DFT results

When the (001) surface plane of RuAsTe (No. 14) (t_film = 8.8 Å) is calculated with PET-MAD-S 1.6 (machine-learned potential), the surface energy γ is 1.05 J/m^2.
When the P_{O} defect (next to 3 Ga and 1 Ni) in inverse spinel NiGa2O4 (No. 74) (1 out of 16) is calculated with N12 (remark: not the ground state), the net spin magnetic moment per cell is 7 μB and the highest spin moment of any atom is 1.511 μB.
When the C_{N} defect in Zr6N (No. 12) (1 out of 4) is calculated with HISS, the electronic density of states near the Fermi level (within about 0.4 eV) is 0.497 states/eV per atom.
When Au2In3 (No. 194) is calculated with r2SCAN+D3(BJ) (remark: doubtful: it includes the strain energy of another functional's geometry), the E_f is -0.28 eV/atom.
When Ba2Cu3O4Br2 (No. 69) is calculated with vdW-DF-C09, the electronic density of states near the Fermi level (within about 0.4 eV) is 0.289 states/eV per atom and the highest spin moment of any atom is 0.001 μB.
We ran r2SCAN+rVV10 on the Bi_{i}^0 defect in BaMgBiH (No. 156) (32 atoms per supercell) and found that its calculated largest energy gap near the Fermi level is 0.951 eV and its calculated E_gap (HOMO-LUMO) is 0.000 eV.
We ran r²SCAN on La substituting for Ca in CaGa4 (I4/mmm) (1 in 9) (remark: doubtful: two programs disagree under PBEsol) and found that its c lattice constant is 10.60 Å.
When the (001) surface plane of La4Y4Sc (No. 139) (t_film = 10.1 Å) is calculated with GGA-PBEsol, the electronic density of states near the Fermi level (within about 0.2 eV) is 1.839 states/eV per atom.
When Zr2B (No. 166) is calculated with r2SCAN+rVV10, the electronic density of states near the Fermi level (within about 0.4 eV) is 0.607 states/eV per atom.
When the (110) surface plane of MnAuAg (No. 107) (t_film = 4.7 Å) is calculated with HSEsol, the WF is 4.36 eV.
When LaY3LuP5 (Cm) is calculated with HSE (remark: doubtful: it includes the strain energy of another functional's geometry), the E_f is -1.80 eV/atom.
When the v_{Rh}^0 defect in MgRh2PtB (No. 123) (supercell size: 30 atoms, reference: pure elements) is calculated with HSE (remark: doubtful: it includes the strain energy of another functional's geometry), the defect formation enthalpy ΔHf is 1.30 eV.
When Sc4As3Te (P63/mmc) is calculated with r2SCAN+rVV10, the electronic density of states near the Fermi level (within about 0.4 eV) is 0.303 states/eV per atom.
When the (11-20) surface of InGa2AlO6 (R-3) (7.8 Å film) is calculated with HSE, the average distance from each atom to its closest neighbor is 1.868 Å, the height difference between the highest and lowest nuclei in the film is 7.337 Å and the minimum nearest-neighbour distance is 1.766 Å.
When a (001) thin film of Ag2Cu3Al (ca. 13 Å thick, in the ordered crystal's own setting) is calculated with GGA-PBEsol, the electronic density of states near the Fermi level (within about 0.2 eV) is 0.290 states/eV per atom.
When Ag3Cu2Al3 (No. 160) is calculated with LDA, the electronic density of states near the Fermi level (within about 0.4 eV) is 0.272 states/eV per atom.
When the Au_{Cu} defect in Y2Rh3Cu (No. 166) (1 out of 4) is calculated with optPBE-vdW (remark: doubtful: it includes the strain energy of another functional's geometry), the substitution energy is -0.27 eV.
We ran LDA on MgNi3 (No. 194) and found that its magnetic moment is 0.28 μB/atom.
When a neutral Zn-on-Hg antisite in Hg2Zn3Se5 (Cm) (30-atom cell, from the pure elements) is calculated with HSE, the defect formation enthalpy ΔHf is -1.08 eV.
We ran HSE on the Ti_{Ac} defect in RbNa2AcI6 (No. 146) (1 out of 4) (remark: doubtful) and found that its calculated largest energy gap near the Fermi level is 2.592 eV.
We ran r²SCAN on a neutral Zn vacancy in a sheet of CdZn2Se3 (36-atom cell, from the pure elements) and found that its defect formation enthalpy ΔHf is 2.70 eV.
We ran GGA-PBEsol on BaZrWN4 (No. 11) and found that its conduction-band effective mass is 0.89 m0.
We ran GGA-PBEsol on the (010) surface plane of IrAg2Zn8 (No. 71) (t_film = 10.1 Å) (remark: doubtful) and found that its electronic density of states near the Fermi level (within about 0.2 eV) is 0.299 states/eV per atom.
We ran GGA-PBEsol on a neutral Te interstitial in La8P3NTe4 (R-3m) (32-atom cell) and found that its electronic density of states near the Fermi level (within about 0.4 eV) is 0.313 states/eV per atom.